Simulation summary

r2SCAN predicts that As replacing Ru at the I$_{2}$ fault, (0001) plane, in Ru (P6$_{3}$/mmc) has an arsenic Bader net charge at the nearest site to the fault plane of -0.20 e, a nearest-neighbor distance of As on the site nearest the fault plane of 2.697 Å, a QTAIM charge of As at a site remote from the fault of -0.16 e, an As nearest-neighbour distance far from the fault plane of 2.656 Å and a defect relaxation volume away from the fault, in the bulk-like region of 1.3 Å3.
r2SCAN gives an O atom (bonded to 3 In and 1 Zn; 3.07 Å from the defect) at an O vacancy holding two H (charge 0; as two H on metals; the missing O was bonded to 2 In and 2 Zn; nearest metals Zn at 1.8 Å, Zn at 2.0 Å, In at 2.2 Å, Ga at 3.4 Å and Ga at 3.5 Å) in a-InGaZnO$_{4}$ cooled at a rate of 270 × 10¹² K/s (remark: such values missed their lab check; a learned potential made the glass; includes a lasting rearrangement of the glass) a ¹⁷O quadrupolar coupling constant C_Q of 2.73 MHz and an asymmetry parameter η of the electric field gradient tensor of 0.76.